DFT results

DD-r2SCAN gives a vacancy of Si next to interstitial H in β-Si3N4 [P63/m] (net spin 0 μB at charge -1 and 1 μB at charge -2, in a metastable form at charge -2) (remark: one charge is never the lowest (negative U)) a mass-weighted atomic displacement between the relaxed -1 and -2 charge states of 4.06 amu^½ Å and a maximum atomic displacement between charge states -1 and -2 of 0.90 Å.